According to r2SCAN+rVV10, wurtzite AlN with Gd on 8.33% of the cation sites ((0001) film at +2% biaxial strain, one quasi-random Al44Gd4N48 cell, lowest unconstrained path found for polarization reversal in 48 formula units) (remark: not checked against measurements) has a ferroelectric switching barrier of 67.3 meV per formula unit. According to rev-vdW-DF2, PF2(ads) on CoSi(100) with Co/Si termination has a net Bader charge of the adsorbate of -0.46 e, a ΔΦ upon adsorption (1 adsorbate per 1.17 nm²) of 0.30 eV and a highest harmonic vibrational frequency of the adsorbate of 791 cm^-1. According to PBEsol ΔSCF on r2SCAN+rVV10 geometries, a Si atom (in H7HfIN3Si; bonded to 2 H, N and I) of the adsorbed product of the step Hf-N-H* + SiH2I2 → Hf-N-SiH2I* + HI (earlier: HfCl4 binds at N-H and loses Cl as HCl, then NH3 replaces the grafted group's Cl with NH2, releasing HCl (three times)) on β-Si3N4(0001) slab terminated by 6.0 NH2 and 6.0 NH per square nanometer of surface (adsorption density 0.67 nm⁻²) (remark: its lab check passed, but had no case like this; the product may have lower forms) has a binding energy Eb of the silicon 2p3/2 level with respect to the vacuum level of the surface without adsorbates (calibrated to one measured line) of 104.91 eV and a Si 2p3/2 core-level shift with respect to the substrate line of 0.36 eV. According to RPBE on rescaled rev-vdW-DF2 geometries, a substitutional germanium impurity on a host site 0.7 Å below the stepped (321) face of molybdenum (remark: the same calculation in rev-vdW-DF2 missed its lab check on pure metals) has a Ge-for-Mo substitution energy vs. solid germanium and molybdenum of -1.33 eV and a segregation energy E_seg with respect to the same type of site at a depth of 4.0 Å (negative if this site is favoured) of -1.51 eV. At the TASK on r2SCAN+rVV10 geometries level, a shorted capacitor of wurtzite Al0.67Sc0.33N (0001) between Pt(111) electrodes (8 cation planes thick, ordered alloy with zigzag chains of the rarer cation, fcc Pt strained to fit the film, abrupt single-domain model, with Al in place of all the outermost cations at its top interface, polarized toward the top interface) (remark: the same calculation in HSE06 missed its lab check) shows an n-type Schottky barrier with polarisation pointing away from the interface of 2.22 eV, an electron Schottky barrier height with polarization pointing toward the interface of 2.41 eV, a hole SBH at the interface on the tail side of the polarization vector of 1.66 eV and a p-type Schottky barrier with polarisation pointing towards the interface of 1.47 eV. At the transition-state theory on r2SCAN+rVV10 level, bis(tert-butylimido)bis(dimethylamido)molybdenum adsorbed on a full inhibitor layer of butylphosphonic acid (bound by BuPO3H2 → PC4H10O3* + ½ H2; 5.4 per nm²), less one molecule per cell, on clean (110) surface of tungsten (1.48 nm² supercell, gas pressure 10 Pa) (remark: not checked against measurements; the reference layer relaxed to a lower form; with estimated vibrations) shows a log10 of the fractional coverage of physisorbed or chemisorbed intact molecules in equilibrium with the gas at 250 °C, not counting reactions of -10.1. At the collision-limit rate theory on r2SCAN-D4//ωB97X-D3(BJ) level, gas-phase ligand exchange between Ti(CH3)Cl3 and Al(CH3)3 to form Ti(CH3)2Cl2 and Al(CH3)2Cl (remark: not checked against measurements; no saddle was found, and the real rate may be far lower; a second search found a slower path, over a saddle) shows an upper bound on log10 k_HPL at 100 °C (k in cm³/molecule/s) of -9.9, an upper bound on log10 k_HPL at 200 °C (k in cm³/molecule/s) of -9.7, an upper bound on log10 k_HPL at 300 °C (k in cm³/molecule/s) of -9.6 and an upper bound on log10 k_HPL at 400 °C (k in cm³/molecule/s) of -9.5. According to r2SCAN on HSE06 geometries, C_Al-V_Al in corundum (Al2O3) (charge +2, spin 2, about C1 symmetry, nucleus: Al with 6 O at 1.82 to 2.05 Å, 1.89 Å from the atom with the most spin) (remark: the ground state is unsure; the isotropic part lacks core polarization) has a ²⁷Al Fermi contact coupling A_iso of -6.14 MHz and a b(²⁷Al) = (A∥ − A_iso)/2 of 0.21 MHz. At the PBE0-D3(BJ)//ωB97X-D3(BJ) level, gaseous MgCl(NEt2) (name: chloro(diethylamido)magnesium) (remark: not checked against measurements) shows a first vertical ionization energy of 7.52 eV, an adiabatic ionization energy (AIE) of 7.26 eV, an adiabatic electron affinity EA_ad of 0.64 eV and a first VDE of the corresponding monoanion of 1.61 eV. According to r2SCAN+rVV10, the band of the torsion of NH3 bonded to Ga (one mode per cell) on GaN(0001) with a full mixed monolayer on the first-layer Ga atoms (75% NH2, 25% NH3) (1.0 nm² surface cell) (remark: not checked against measurements; the slab has an unscreened polarization field) has an IR band intensity per simulation cell (electric field along the surface normal) of 8.9 km/mol. According to PBE0-D3(BJ)//ωB97X-D3(BJ), gaseous ZrH2⁻ (doublet, anion of: zirconium dihydride) has an Eel(quartet) − Eel(doublet) of 0.04 eV. At the harmonic transition-state theory on RPBE//rev-vdW-DF2 level, Cl atom transfer from adsorbed SiCl3F to the Si-terminated NbSi2(10-12) surface, leaving SiCl2F* shows a log10 of the reverse rate coefficient in s⁻¹ per surface site at 300 °C, for unit coverages of the reacting species of 1.4 and a log10 of the reaction probability per incident gas molecule at 300 °C of -12.5. According to HSE06 on r2SCAN+rVV10 geometries, Hf0.5Zr0.5O2 in the polar orthorhombic Pca2_1 structure with Y replacing 12.5% and Ti replacing 6.25% of the cations, charge-balanced by vacancies on 3.12% of the O sites (relaxed lattice parameters and positions (zero stress), one Hf13Zr13Y4Ti2O62 SQS, no configurational averaging) (remark: not checked against measurements) has a calculated bandgap energy (counting any defect levels) of 4.57 eV. At the r²SCAN level, a Ga atom (neighbours O at 1.83, 1.84, 1.86 and 1.91 Å; nearest metal Zn at 3.05 Å; 2.6 Å from the defect) at interstitial H (charge 0; as H on metal; nearest metals Zn at 1.8 Å, Ga at 2.6 Å, Ga at 2.7 Å, Ga at 2.8 Å and Ga at 2.9 Å) in a-GaZnO (Ga:Zn = 1:1) (remark: a learned potential made the glass; this form is never the stable one in HSE06) shows a s-orbital spin population in the atom's PAW sphere of -0.002 electrons, a p-electron spin moment of the atom within its PAW sphere of -0.003 electrons and a d component of the site-projected spin magnetisation (PAW sphere) of -0.001 electrons. According to B2GP-PLYP-D3(BJ)//ωB97X-D3(BJ), dissociative ionization of gaseous Pt(OAc) by electron impact yielding Pt⁺ + OAc + 2 e⁻ (remark: not checked against measurements; includes a large, rough spin-orbit shift) has a thermodynamic threshold (T = 0 K) of 11.84 eV. According to B2GP-PLYP-D3(BJ)//ωB97X-D3(BJ), the gas-phase dissociative electron attachment e⁻ + GeMe(OH)3 → Ge(OH)3⁻ + CH3 (remark: not checked against measurements) has a thermodynamic threshold (T = 0 K) of 0.99 eV. According to optB86b-vdW, a 4-layer stack of H-MoTe2 in AbA BcB CaC AbA stacking (sites lettered from the bottom, anions in capitals) (remark: not checked against measurements) has a V_2 − V_1 (mean electrostatic potential at each layer's atoms, layers numbered from the bottom) of -46.6 mV, a V_3 − V_2 (mean electrostatic potential at each layer's atoms, layers numbered from the bottom) of -57.2 mV and a V_4 − V_3 (mean electrostatic potential at each layer's atoms, layers numbered from the bottom) of -63.8 mV. According to HSE06 on r2SCAN geometries, an In atom (with a share of the trapped electrons; neighbours O at 2.17, 2.18, 2.18 and 2.24 Å; nearest metal Ga at 2.62 Å; 3.84 Å from the defect) at interstitial H (charge -1; as a hydroxyl; nearest metals Ga at 2.6 Å, Ga at 2.7 Å, Zn at 2.8 Å, In at 2.9 Å and In at 3.0 Å) in a-InGaZnO4 at a low density of 5.53 g/cm³ (remark: such values missed their lab check, which had only other elements; a learned potential made the glass; metals trap two of the electrons, and in HSE06 such forms are almost never as stable as charge +1; includes a lasting rearrangement of the glass; the sign means little, as η is near 1) has a ¹¹⁵In quadrupolar coupling constant C_Q of -256 MHz and an EFG asymmetry parameter η of 0.98. According to PBE0-D3(BJ)//ωB97X-D3(BJ), the gas-phase dissociative ionization e⁻ + SiMe(NH2)2 → SiMe(NH2) + NH2⁺ + 2 e⁻ (remark: not checked against measurements) has a thermodynamic threshold (T = 0 K) of 13.98 eV. At the ωB97X-D3(BJ) level, gaseous Rh(hfac)⁻ (doublet, anion of: (hexafluoroacetylacetonato)rhodium) shows a center-to-ligand Rh-O separation of 2.035 Å and an O–Rh–O interatomic angle of 104 degrees. According to RPBE, P substituted for Si at the (211) twin boundary of C11b-type WSi2 (1 solute atom per 0.85 nm²) (remark: not checked against measurements) has an impurity segregation energy at the most favourable site with respect to a substitutional lattice site in bulk WSi2 (negative = exothermic) of -0.54 eV. At the HSE level, the point defect Al_Ti in anatase TiO2 (charge +1, spin 1, about Cs symmetry, nucleus: Al with 6 O at 1.87 to 2.06 Å, part of the defect, 1.98 Å from the atom with the most spin) (remark: a lower, rearranged state exists; the sign means little, as η is near 1) shows an aluminum-27 nuclear quadrupole coupling eQV_zz/h of 4.52 MHz and an EFG asymmetry parameter η of 0.93. According to rev-vdW-DF2 on r2SCAN+rVV10 geometries, one NH3 molecule in low-density a-SiO2 (remark: not checked against measurements; the glass is a bond-switching model) has an E_sol (most stable site, vs. free gas, < 0 if bound, median of 5 cells) of -0.73 eV. At the CCSD(T)//ωB97X-D3(BJ) level, gaseous SbH2F (name: fluorodihydridoantimony) (remark: not checked against measurements) shows a first vertical ionization energy of 10.28 eV, an adiabatic ionisation energy to the rearranged cation of 9.36 eV, an adiabatic electron affinity EA_ad of 0.31 eV and a first VDE of the corresponding monoanion of 1.80 eV.